Calculated properties

Task: estimate the optB86b-vdW on r2SCAN geometries result for vacancy-assisted titanium migration in NbC in Fm-3m (on Nb's site, paired with a vacancy of Nb, rich limits set by the pure elements or spontaneous vacancies, ignoring other compounds) (remark: the same calculation in r2SCAN missed its lab check; diffusion in real samples may be far faster).
Answer: activation energy of diffusion with equilibrium vacancies (Nb-rich) 8.65 eV and activation energy of diffusion with equilibrium vacancies (C-rich) 8.53 eV

Q: What does r2SCAN+rVV10 give for a surface O atom (bonded to 3 Hf, and to S of the adsorbate; 0.7 Å below the adsorbate-free surface's top heavy atom) beside intact adsorbed SOCl2 on hydroxylated monoclinic HfO2(-111) surface (2.3 terminal OH/nm², 2.3 bridging OH/nm²) (coverage 0.76 per nm²) (remark: partly dissociated, with a bond stretched by over 18%; at best metastable, as a reacted form is lower)?
A: The shortest bond length O-Hf is 2.36 Å, the longest bond length O-Hf is 2.72 Å and the bond length O-S (to the adsorbate) is 1.62 Å.

Task: estimate the RPBE//r2SCAN+rVV10 result for the reaction La* + 3 HCl(g) + 2 pyridine(g) → La vacancy holding 3 H + LaCl3(py)2(g) (py = pyridine) at a top La atom (originally bonded to 6 O) on pristine hexagonal La2O3(0001) (1.20 nm² cell) (remark: not checked against measurements).
Answer: overall reaction energy per atom removed -3.41 eV

Task: estimate the PBEsol ΔSCF on r2SCAN+rVV10 geometries result for a surface O atom (bonded to Si, and to Si of the adsorbate; 0.8 Å below the adsorbate-free surface's top heavy atom) beside reacted SiCl4 (split into Cl3Si (on O) and CH3Cl (with CH3 from the slab, with no bond to the surface)) on α-cristobalite SiO2(101) surface with 4.9 OCH3 groups per nm² (coverage 0.61 per nm²) (remark: its lab check passed, but had no case like this; other products may be lower).
Answer: core-level O 1s binding energy (from the vacuum level of the adsorbate-free surface, calibrated to one measured line) 537.43 eV and core-level O 1s binding-energy shift (relative to the substrate's own line) 0.57 eV

Task: estimate the rev-vdW-DF2 result for Si2Cl6* on N(CH3)2-precovered Si-terminated t-MoSi2(112) (3.2 N(CH3)2 per nm²) (1.24 nm² cell) (remark: this method missed its lab check on clean surfaces).
Answer: adsorption energy (negative if bound) -0.58 eV and change in adsorption energy from the clean surface (positive if weaker) 0.00 eV

Task: estimate the r2SCAN on HSE06 geometries result for a silicon atom occupying a zirconium lattice site neighboring a silicon atom occupying a zirconium lattice site in baddeleyite (ZrO2) (charge +1, spin 1/2, about C1 symmetry, nucleus: Si with 4 O at 1.64 to 1.66 Å, part of the defect, 2.89 Å from the atom with the most spin).
Answer: net spin on the atom (in its Voronoi cell) -0.005 electrons

Q: What does TASK give for V_O–2H complex near the interface of a-HfO2 on a-InGa3Zn2O8 (0.7 Å into the amorphous InGa3Zn2O8 from interface 1) (remark: one site in one model; one charge is only metastable; the glass itself may hold the carrier; the passivant doesn't stay bonded at the defect; the same calculation in HSE06 missed its lab check)?
A: The transition level above valence band of amorphous InGa3Zn2O8 (+2/0) is 2.92 eV.

Task: estimate the r2SCAN-D4/SMD//B3LYP-D4 result for aqueous-phase scission of the niobium–oxygen bond in NbO(OH)2-ONbO(OH)2 (a molecular model for Nb2O5) by the HF2⁻ ion (3 further explicit waters, etchant at 1 mol/L, a path on which the metal first binds the new group) (remark: this method missed its lab check; the change with temperature is unreliable; rough, as its top isn't a saddle; the metal has fewer neighbors than in many solids, so may react far more easily than its film; the metal may hold too few waters; ωB97M-V's barriers on metals are below measured ones; forms with a further bridge, which can be much lower, were left out).
Answer: log10 of the Eyring rate per bond in s⁻¹ (80 °C, 1 mol/L of etchant) 5.4